| Compound | Space group | System | Method | Result |
|---|---|---|---|---|
| ZnSnO3 | C2/m | (001) surface, 17.6 Å film | GGA-PBEsol | mean distance to the nearest neighbour 1.949 Å; distance between the film's outermost nuclei 16.43 Å; shortest distance between two atoms 1.867 Å |
| (010)-oriented BiSbSTe2 surface | Pm | 10.5 Å thick layer | GGA-PBEsol | mean distance to the nearest neighbour 2.718 Å; distance between the film's outermost nuclei 8.797 Å; shortest distance between two atoms 2.430 Å |
| 1T-tantalum disulfide | - | 2D slab, 2L | PBE+D3(BJ) | mean distance to the nearest neighbour 2.467 Å; height between the outermost atoms 8.899 Å; mean spacing of the layers 5.808 Å |
| chromium(III) oxychloride | Pmmn | 2D slab, 2L | rev-vdW-DF2 | mean distance to the nearest neighbour 2.091 Å; height between the outermost atoms 12.86 Å; mean spacing of the layers 7.774 Å |
| ZrTiSe4 | P2/m | sheet, 1 layer | PBE+D3(BJ) | mean distance to the nearest neighbour 2.591 Å; height between the outermost atoms 3.212 Å; lattice constant a 3.623 Å; lattice constant b 6.277 Å |
| (001)-oriented anatase hafnia surface | - | 13.2 Å thick layer | GGA-PBE | mean distance to the nearest neighbour 2.079 Å; distance between the film's outermost nuclei 11.62 Å; shortest distance between two atoms 2.072 Å |
| GeSb2Se4 | R3m | sheet, 2 layers | rev-vdW-DF2 | mean distance to the nearest neighbour 2.788 Å; height between the outermost atoms 23.55 Å; mean spacing of the layers 13.09 Å |
| PdSn intermetallic | - | film, in (100) orientation,, ca. 9 Å thick, outermost tin exchanged for silicon | GGA-PBE | mean distance to the nearest neighbour 2.575 Å; height between the outermost atoms 7.514 Å; distance from a replaced site to the nearest atom of the rest of the film 2.443 Å |
| (100)-oriented rutile vanadium dioxide surface | P4_2/mnm | 4.5 Å thick layer | GGA-PBEsol | mean distance to the nearest neighbour 1.788 Å; distance between the film's outermost nuclei 4.140 Å; shortest distance between two atoms 1.786 Å |
| Nb2N3 (niobium nitride) | P-3m1 | (10-10) surface plane, 10.4 Å thick layer | GGA-PBEsol | mean distance to the nearest neighbour 1.806 Å; distance between the film's outermost nuclei 9.084 Å; shortest distance between two atoms 1.328 Å |
| (001)-oriented rock-salt yttrium monosulfide surface | - | 21.8 Å thick layer | r²SCAN | mean distance to the nearest neighbour 2.720 Å; distance between the film's outermost nuclei 19.73 Å; shortest distance between two atoms 2.632 Å |
| KNiS2 | C2/c | (001) surface, 7.6 Å film | GGA-PBE | mean distance to the nearest neighbour 2.363 Å; distance between the film's outermost nuclei 6.742 Å; shortest distance between two atoms 2.054 Å |
| PbSiGe2 | Pmn21 | (100) surface, 6.3 Å film | GGA-PBE | mean distance to the nearest neighbour 2.506 Å; distance between the film's outermost nuclei 5.194 Å; shortest distance between two atoms 2.403 Å |
| TaNbN2 (tantalum niobium nitride) | Pmc2_1 | (010) surface plane, 17.2 Å thick layer | GGA-PBE | mean distance to the nearest neighbour 2.029 Å; distance between the film's outermost nuclei 15.63 Å; shortest distance between two atoms 1.965 Å |
| thallium(I) iodide | - | film, in (110) orientation,, ca. 15 Å thick, outermost thallium exchanged for potassium | GGA-PBEsol | mean distance to the nearest neighbour 3.559 Å; height between the outermost atoms 11.88 Å; distance from a replaced site to the nearest atom of the rest of the film 3.523 Å |
| Ge5SiP6 | Cm | sheet, 2 layers | PBE+D3(BJ) | mean distance to the nearest neighbour 2.338 Å; height between the outermost atoms 11.02 Å; mean spacing of the layers 6.171 Å |